compound  system  functional  remark  result
transition state for the gas-phase protolysis reaction WF6 + CH3CH2OH → W(CH3CH2O)F5 + HF  singlet pathway  ωB97X-D3(BJ)  -  length of the breaking W–F bond 2.23 angstrom; Mayer bond order (MBO) of the W–F bond being broken 0.45; length of the breaking H–O bond 1.27 angstrom; Mayer bond order (MBO) of the H–O bond being broken 0.34; incipient W–O bond distance 1.99 angstrom; MBO of the forming W–O bond 0.85
transition structure for formation of WH3F3 and SiH3F via gas-phase ligand exchange of WH2F4 with SiH4  singlet pathway  ωB97X-D3(BJ)  a structure keeps a stray imaginary mode  length of the breaking W–F bond 2.15 angstrom; Mayer bond order (MBO) of the W–F bond being broken 0.32; length of the breaking Si–H bond 1.80 angstrom; Mayer bond order (MBO) of the Si–H bond being broken 0.38; incipient W–H bond distance 1.79 angstrom; MBO of the forming W–H bond 0.54